Computed values

[ωB97M-V/C-PCM//B3LYP-D4] H₃PO₄-mediated hydrolytic cleavage of the Si–Si bond of the silicon model cluster SiH(OH)₂-SiH₃ in water, 3 added explicit waters, c(etchant) = 1 mol/L, associative path instead of the lowest path located (remark: this method missed its lab check): Gibbs energy barrier at 25 °C (largest rise from the reactants or any minimum reached first) = 107.7 kJ/mol